Calculated properties

Within HISS+SOC, the (10-10) surface of CaTaN2 (R-3m) (9.1 Å film) (remark: doubtful: it includes the strain energy of another functional's geometry) is found to have a surface energy of 2.13 J/m^2.
Within SevenNet-l3i5 (machine-learned potential), the (11-20) face of NiAgF2 (#166) (slab thickness = 8.7 Å) is found to have a surface energy of 0.62 J/m^2.
The (11-20) surface of Cs3Rb2CuSb2 (R-3m) (12.5 Å film) was studied in WC (remark: doubtful: it includes the strain energy of another functional's geometry), where its surface energy equals 0.24 J/m^2.
The (010) surface of Hf3Se4 (C2/m) (8.9 Å film) was studied in SCAN+rVV10 (remark: doubtful: it includes the strain energy of another functional's geometry), where its surface energy equals 0.96 J/m^2.
The (1 0 0) face of K2NaCdF6 (#87) (slab thickness = 6.0 Å) was studied in r²SCAN+SOC (remark: doubtful: it includes the strain energy of another functional's geometry), where its surface energy equals 0.42 J/m^2.
Within r2SCAN meta-GGA, the (10-10) face of La6AlTe2 (#189) (slab thickness = 22.4 Å) is found to have a surface energy of 0.63 J/m^2.
The (1 1 0) face of Fe5Al4Si (#123) (slab thickness = 6.0 Å) was studied in DFT (PBEsol), where its surface energy equals 2.42 J/m^2.
The (0 1 0) face of AgGaTe2 (#14) (slab thickness = 8.2 Å) was studied in DFT (PBEsol), where its surface energy equals 0.25 J/m^2.